Computed values

Calculations on B2 MnPd (Pm-3m) (+2.4% biaxial strain in the (001) plane, other dimensions held) with WC (remark: not the ground state; doubtful) yield a strain-induced change in total energy of 13.70 meV per atom.
With MACE-MPA-0 (machine-learned potential), we obtain for HfCo<sub>4</sub>Ge<sub>6</sub> (I-42m) (+1% uniaxial strain along [110]) a strain-induced change in total energy of 0.519 meV per atom and a uniaxial normal stress (compression negative) of 1.148 GPa.
With N12, we obtain for SnGe2C3Si2 (P1) (-1.2% biaxial strain in the (001) plane) a strain-induced change in total energy of 3.425 meV per atom and an avg. in-plane stress (+ = tension) of -3.196 GPa.
With MEAM (force field), we obtain for face-centered cubic rhodium (-2% biaxial strain in the (110) plane) a strain-induced change in total energy of 19.99 meV per atom and an avg. in-plane stress (+ = tension) of -11.97 GPa.
Calculations on In<sub>5</sub>GaN<sub>5</sub>As (Cm) (-1% biaxial strain in the (001) plane) with PET-MAD-S 1.6 (machine-learned potential) yield a strain-induced change in total energy of 1.905 meV per atom and an avg. in-plane stress (+ = tension) of -1.887 GPa.
With PBEsol, we obtain for DyAgCu4 (F-43m) (+1% biaxial strain in the (111) plane) (remark: doubtful: the reference from which the result counts may be unsound) a strain-induced change in total energy of -18.82 meV per atom.
With MACE-MPA-0 (machine-learned potential), we obtain for LaLi3Al2 (P6/mmm) (+1% uniaxial strain along [11-20]) a strain-induced change in total energy of -0.092 meV per atom and a uniaxial normal stress (compression negative) of -0.109 GPa.
Calculations on α-quartz germanium dioxide (P3<sub>1</sub>21) (+1.5% uniaxial strain along [1-100]) with PET-MAD-S 1.6 (machine-learned potential) yield a strain-induced change in total energy of 0.460 meV per atom and a uniaxial normal stress (compression negative) of 0.698 GPa.